tetragonal Al2In3B2N7 in I4mm, no. 107, under an applied pressure of 6 GPa by DFT (r2SCAN) => change in volume -4.344 %
tetragonal CoRhCaP2 in I-4m2, no. 119, under an applied pressure of 16 GPa by DFT (r2SCAN) => change in volume -9.759 %
cinnabar-type mercury selenide, under an applied pressure of 1 GPa by r2SCAN+D3(BJ) => change in volume -3.560 %
rhombohedral AgCa2LiCl6 in R3, no. 146, under an applied pressure of 1 GPa by hybrid DFT (HSE06) => change in volume -3.063 %
rhombohedral Si7Ge2Sn5 in R3m, no. 160, under an applied pressure of 1 GPa by DFT (r2SCAN) => change in volume -1.430 %
rhombohedral CdPb4S2Se3 in R3m, no. 160, under an applied pressure of 8 GPa by DFT (PBEsol) => change in volume -10.04 %
rhombohedral MoNbSe4 in R3m, no. 160, under an applied pressure of 8 GPa by r2SCAN+D3(BJ) => change in volume -11.14 %
rhombohedral graphite (carbon), under an applied pressure of 4 GPa by r2SCAN+rVV10 => change in volume -6.896 %
hexagonal TaTi2C in P6_3/mmc, no. 194, under an applied pressure of 10 GPa by DFT (r2SCAN) => change in volume -5.053 %
SnGe2STe2 in P-3m1, at 2 GPa by DFT (r2SCAN) => change in volume -3.401 %
hexagonal NbTaC2 in P-6m2, no. 187, under an applied pressure of 10 GPa by DFT (r2SCAN) => change in volume -2.900 %
tetragonal Mn4Ti6ZrHf in I4/mmm, no. 139, under an applied pressure of 5 GPa by DFT (r2SCAN) => change in volume -3.325 %